Simulation summary

According to r²SCAN, the (230) surface of HfW2B3 (Pnma) has an E_surf of 2.64 J m⁻².
According to r²SCAN, Zn2Ga7As9 (Imm2) has a net magnetization of 0.00 μ_B/atom.
According to r2SCAN+rVV10, Ca3LaAsTe2Se (R3m) has a net magnetization of 0.00 μ_B/atom.
According to r2SCAN+U, MnW7O24 (P-1) has a crystallographic density D_x of 6.83 g/cc and a decomposition energy (negative if stable) of 91 meV atom⁻¹.
According to r2SCAN+U, V17SiO45 (Cm) has a crystallographic density D_x of 3.44 g/cc and a decomposition energy (negative if stable) of 72 meV atom⁻¹.
At the RPBE level, a (001)-oriented ZrSiSb surface (P4/nmm) (slab: large) shows an energy of hydrogen adsorption with the revised Perdew–Burke–Ernzerhof (RPBE) functional of 0.06 eV, a RPBE adsorption energy of CO of -0.30 eV and a RPBE-calculated ΔE_ads(H) − ΔE_ads(CO) of 0.35 eV.
According to r²SCAN, BeB2N2 (P3m1) has a net magnetization of 0.00 μ_B/atom.
At the the study of adsorption in BEEF-vdW (on RPBE's structures) level, a (0001)-oriented Pd7Sc2Nb12Mo8Se8S32 surface (R3m) (slab: large) shows a standard deviation of the oxygen adsorption energy over the BEEF-vdW ensemble of 0.06 eV, a σ(E_ads) of OOH from the BEEF-vdW ensemble of 0.31 eV and a standard deviation of E_ads(O) − E_ads(OOH) over the BEEF-vdW ensemble of 0.29 eV.
According to r²SCAN, UFeAs (Pnma) has a crystallographic density D_x of 11.12 g/cc, a decomposition energy (negative if stable) of 229 meV atom⁻¹, an atomization energy per atom of 4.91 eV atom⁻¹ and a density of states at the Fermi energy of 0.19 per eV per atom.
According to r2SCAN+rVV10, RbPtBi (I4/mmm) has a crystallographic density D_x of 6.82 g/cc, a decomposition energy (negative if stable) of 293 meV atom⁻¹, an atomization energy per atom of 3.25 eV atom⁻¹ and a density of states at the Fermi energy of 0.14 per eV per atom.
At the r²SCAN level, Pd4B (P4122) shows a net magnetization of 0.00 μ_B/atom.
At the r2SCAN+rVV10 level, CsBaTa3Ru8In2Sn5 (Pmm2) shows an elongation of the Wulff shape of 1.01, an area fraction of the dominant facet family in the Wulff shape of 85 % and an average surface energy γ_avg of the Wulff particle of 0.31 J m⁻².
According to r²SCAN, GaAl2Sb3 (Pmn21) has an electronic contribution to the dielectric constant from r2SCAN of 11.46.
At the r²SCAN level, the (11-1) surface of Zr5Ge2 (C2/c) shows a work function φ of 3.58 eV.
According to HSE06, CsGa(NH2)F3 (P212121) has a formation enthalpy of -1.82 eV atom⁻¹.
At the r2SCAN, of the electrons alone, at long wavelengths level, scheelite-type DyNbO4 shows a birefringence magnitude of 0.068 and a refractive index n of 2.110.
At the r²SCAN level, a (110)-oriented Sr4Mg3 surface (I4/mmm) shows an E_surf of 0.43 J m⁻².
At the r²SCAN level, a (011)-oriented W2NiRh2Ir3 surface (Amm2) (non-spin-polarized) shows an E_surf of 2.81 J m⁻².
According to r²SCAN, Rh5Cu3Be8 (Pm-3m) has a V/N of 10.2 Å^3/atom.
At the r2SCAN+rVV10 level, Al3AsS3 (Pmm2) shows a formation enthalpy of -1.03 eV atom⁻¹.
At the r2SCAN+U level, a neutral oxygen-site vacancy (VO) in Ca2HfTiO6 (R3) (in the oxygen-rich limit) shows an energy of formation of 6.66 eV.
At the r²SCAN level, BaAl2O(BO3)2 (P21/m) shows a G of 19 GPa and a Young's modulus of 52 GPa.
At the r²SCAN level, Pr3Pt3Sb4 (I-43d) shows a V/N of 24.9 Å^3/atom.
At the r²SCAN level, Ba3Fe3N5 (P-1) shows a crystallographic density D_x of 5.80 g/cc, a decomposition energy (negative if stable) of 19 meV atom⁻¹, an atomization energy per atom of 4.56 eV atom⁻¹ and a density of states at the Fermi energy of 0.19 per eV per atom.
According to r²SCAN, a (11-3)-oriented Ti8TaW11N20 surface (Pm) has an E_surf of 2.70 J m⁻².
At the HSE06+D3 level, TlGaO2(OH)F·H2O (Cmc21) shows a V/N of 10.0 Å^3/atom.
According to r²SCAN, BiHf17Ti6O48 (Cm) has a formation enthalpy of -3.53 eV atom⁻¹.
At the r²SCAN level, V3Ni4Pt2 (Immm) shows a net magnetization of 0.00 μ_B/atom.
According to r²SCAN, InTa2WSe6 (P-6) has a net magnetization of 0.00 μ_B/atom.
According to r2SCAN+rVV10, NaBa2PI2 (P-3m1) has a crystallographic density D_x of 4.28 g/cc, a decomposition energy (negative if stable) of 3 meV atom⁻¹ and an atomization energy per atom of 3.63 eV atom⁻¹.
According to r2SCAN+rVV10, CsLaTe2 (Cmcm) has a net magnetization of 0.00 μ_B/atom.
At the r2SCAN+rVV10 level, a neutral N vacancy in Lu2ZrN2 (P-3m1) shows a net magnetic moment of the vacancy supercell relative to the pristine supercell of 1.12 μB.